rhodium(III) bromide (C2/m, monoclinic), free-standing 2D crystal, 2 layers / rVV10 / electron affinity: 5.0 eV
Zn₂BeMgTe₄ (P3m1, trigonal), (11-20) surface, 10.6 Å film / r2SCAN meta-GGA / electron affinity: 3.0 eV
SnZrS₄ (C2/c, monoclinic), free-standing 2D crystal, 1 layer / HSE06+D3 / electron affinity: 5.5 eV
Hf2ZrS4Te2 (C2/m), sheet, 1 layer / HSE06+D3 / electron affinity: 4.8 eV